Calculated properties

tetragonal AlFH5Lu [#107]; HSE06 hybrid DFT (remark: doubtful: the cell and its end members may not have kept one structure); alloy formation enthalpy from the Fm-3m parent compounds LuAlF6 and LuAlH6: 4.771 meV/atom